Simulation summary

| Crystal | Space group | Method | ε_2^inter(0.5 eV) | ε_2^inter(0.75 eV) | ε_2^inter(1 eV) | ε_2^inter(1.25 eV) | ε_2^inter(1.5 eV) | ε_2^inter(2 eV) |
|---|---|---|---|---|---|---|---|---|
| Bi₅In₅Sn₂ | C2/m, monoclinic | r2SCAN+rVV10 | 215 | 123 | 75 | 48 | 35 | 23 |